First-principles data

Cr1 Ta4, (100)-oriented slab, about 7 Å thick ({210} on the underlying cubic axes), with V for the outermost Ta by r²SCAN (remark: doubtful) -> magnetic moment per atom 0.84 μ_B/atom
Mn6 Mo1 Ti5(001) (space group #71), 12.5 Å film by r²SCAN (remark: doubtful) -> workfunction 4.43 eV
InAlS3 (space group R3c) by r²SCAN -> cell volume per atom 19.5 A^3/atom
CuSi2P3 (space group Cm), Ge substituting for P (next to 2 Cu and 2 Si), 1 in 15 by HSE -> calculated maximum gap around the Fermi energy 0.509 eV, calculated ε(lowest unoccupied) − ε(highest occupied) 0.000 eV
Cu1 P1 Sr1(11-20) (space group #187), 6.1 Å film by GGA-PBEsol -> surface energy 1.07 J/m²
Al1 Fe6 Ga1 (space group #123) by PBEsol+DMFT -> largest persistent d-electron local moment in the paramagnet 1.778 Bohr magnetons, largest instantaneous d-shell moment m_inst 2.319 Bohr magnetons
Cu1 Sn8 Y4 (space group #25) by r²SCAN -> cell parameter a 4.325 Å, b 4.398 Å, lattice parameter c 17.29 Å
Cr1 Ir1 Mn1 Si1 (space group #216) by GGA-PBEsol (remark: doubtful; without LO-TO splitting) -> highest-frequency Γ mode without LO–TO splitting 323 1/cm
zero-dimensional perovskite tetracesium lead hexabromide, In replacing Pb, 1 in 4 by HSE -> energy of substitution 0.97 eV
C5 Nb1 Ta3 Ti1 (space group #8), neutral vacancy on the C sublattice (next to 1 Nb and 5 Ta), 30-atom cell, from the pure elements by GGA-PBEsol -> E_f 0.44 eV
Al4 As1 Ga1 P4(010) (space group #8), 3.9 Å film by PBEsol+D3 -> calculated minimum vertical band gap 2.228 eV
As4 In2 Mg1 Sn1 (space group #121), Ag replacing Mg, 1 in 5 by PET-OMat-S (machine-learned potential) -> energy of substitution 1.60 eV
O12 W4 Y1 (space group #139), neutral H at an interstitial site, 34-atom cell by rMS-RPBEl (remark: doubtful: a missing or small moment may come from starting with too little spin, or none) -> average DOS within approximately ±0.4 eV of the Fermi level 0.254 states/eV per atom
Pt1 S1 Se1 (space group #12), two-dimensional (2D) nanosheet, 1 layer by rVV10 -> calculated minimum vertical band gap 1.408 eV
Al1 Ga2 In3 N6 (space group #1) by r²SCAN -> density ρ 6.236 g/cm^3, mean NN distance 1.973 Å, cell parameter a 5.787 Å, b 5.791 Å, lattice parameter c 5.794 Å, average distance between Al and its 4 nearest neighbours 1.920 Å
Cd4 Se7 Te1 Zn4 (space group #156), Ga replacing Cd (site 3 of 4), 1 in 12 by vdW-DF2 (remark: doubtful: it includes the strain energy of another functional's geometry) -> energy of substitution 0.43 eV
Ca3 Co1 O6 Sc1 (space group #167), Mg replacing Co, 1 in 4 by r²SCAN -> cell parameter a 9.260 Å, lattice parameter c 10.61 Å, doped-site bond distance d_avg, averaged over the 6 nearest neighbours 2.043 Å, change in cell volume per atom 3.675 %
Ca3Cu7ZnAg (space group R-3m) by GGA-PBEsol -> cell volume per atom 16.2 A^3/atom
full-Heusler TiMn2Ge (space group Fm-3m), (110) surface, 8.2 Å film by GGA-PBEsol (remark: doubtful) -> average DOS within approximately ±0.2 eV of the Fermi level 0.846 states/eV per atom, spin polarisation near the Fermi level -49.75 %, largest single-site spin moment (m_max) 2.209 Bohr magnetons
Au2 In3 Sn1 (space group #115), neutral In antisite on the Au site, 24-atom cell, from the pure elements by GGA-PBEsol -> E_f 1.13 eV
Ru3CoAl4 (space group P4/mmm), neutral Ru vacancy (8-fold site), 32-atom cell by HSE -> average DOS within approximately ±0.4 eV of the Fermi level 0.427 states/eV per atom
Mg1 Sb2 Zr1(10-10) (space group #164), 7.1 Å film by r²SCAN -> ionization energy 4.75 eV
CdHg7S4Se4 (space group Pm), neutral Hg vacancy (site 3 of 7), 32-atom cell by r²SCAN -> average outward breathing displacement of the defect's nearest neighbours -0.179 Å, maximum host-atom displacement 0.268 Å
Ag2 Al2 Ba1(100) (space group #139), 6.7 Å film by r²SCAN -> average DOS within approximately ±0.2 eV of the Fermi level 0.380 states/eV per atom